First-principles data

Crystal & Space group & Case & Method & Remark & Result \\
\hline
protolytic ligand substitution of TiF4(g) with (CH3)2NNH2(g) that produces Ti(CH3N(CH3)NH)F3(g) and releases HF(g) & - & - & ωB97X-D3(BJ) & - & reacting Ti-F bond length in reactant 1 1.74 Å; BO_Mayer(Ti–F) of the reacting bond in reactant 1 0.98; Hirshfeld charge of Ti in the first reactant 0.84 e; separation between the H and N atoms of the second reactant's reacting bond 1.01 Å; H-N Mayer BO (reacting bond, reactant 2) 0.99 \\
wurtzite Al$_{0.67}$Sc$_{0.33}$N with 8.33% Ga on the cation sublattice & - & (0001) film at -3% biaxial strain, one quasi-random Al28Sc16Ga4N48 cell, lowest unconstrained path found for polarization reversal in 48 formula units & LDA & not checked against measurements & ΔE$_{sw}$ (switching barrier) 76.1 meV per formula unit \\
loss of one Cl atom from adsorbed Al(CH$_{3}$)Cl$_{2}$ to the Al/Co-terminated CoAl(110) surface, leaving Al(CH$_{3}$)Cl* and Cl* & - & - & harmonic transition-state theory on rev-vdW-DF2 & this method missed its lab check on barriers; the saddle is mainly another motion than the bond's breaking & log₁₀ of the forward rate constant k$_{f}$ (s⁻¹) at 200 °C 12.2; log₁₀ of the forward rate constant k$_{f}$ (s⁻¹) at 300 °C 12.2; log₁₀ of the forward rate constant k$_{f}$ (s⁻¹) at 400 °C 12.2; base-10 logarithm of the per-site reverse rate constant in s⁻¹ at 300 °C and unit coverages 8.4; log10 of the reactive sticking probability at 300 °C 0.0 \\
amorphous InGaZnO$_{4}$ with a low mass density of 5.24 g cm⁻³ & - & O atom (neighbours Ga at 1.83 Å (which has 4 O), In at 2.09 Å (5 O), In at 2.19 Å (5 O)), defect-free, quenched sample 4 & r²SCAN ΔSCF & not checked against measurements; a learned potential made the glass & O 1s chemical shift in binding energy, referenced to the average of all O sites in the defect-free film -0.07 eV \\
HfO$_{2}$:Ti (6.25 cat%) in the monoclinic P21/c phase & - & clamped to the polar phase's (001) plane at -1% biaxial strain, in its own lowest orientation, one quasi-random Hf30Ti2O64 cell & r²SCAN & not checked against measurements & energy difference from the polar Pca2_1 film, E − E$_{film}$(Pca2_1) -55.7 meV per formula unit \\
wurtzite GaN & P6$_{3}$mc & oxygen in an interstitial position, charge -2, atom: O with 3 Ga at 1.89 Å and 3 N at 2.36 to 2.37 Å, part of the defect & r²SCAN ΔSCF & such values missed their lab check & O 1s XPS chemical shift vs. O on the N site (q = +1) -4.89 eV; O 1s BE shift due to initial-state effects, relative to the O-on-N defect at q = +1 -5.21 eV; final-state contribution to the O 1s core-level shift relative to O on the N site in charge state +1 0.32 eV \\
tetragonal rutile SnO$_{2}$ & - & titanium on the tin site & HSE06 & a charge may not be stable; a further charge may be stable; this method missed its lab check & lowest thermodynamically stable charge state 0.00 e \\
a-GaZnO (Ga:Zn = 1:5) & - & O atom (neighbours Zn at 1.94 Å (which has 3 O), Zn at 1.96 Å (4 O), Zn at 1.97 Å (4 O), Zn at 2.06 Å (4 O); 3.21 Å from the defect) at an O vacancy (charge +1; the missing O was bonded to 4 Zn; nearest metals Zn at 1.8 Å, Zn at 2.0 Å, Zn at 2.2 Å, Zn at 2.7 Å and Zn at 3.6 Å) & HSE06 on r²SCAN geometries & a learned potential made the glass; this form is never the stable one in HSE06 & l = 0 component of the spin population in the atom's PAW augmentation sphere 0.005 electrons; p-projected spin density integrated over the atomic PAW sphere 0.042 electrons \\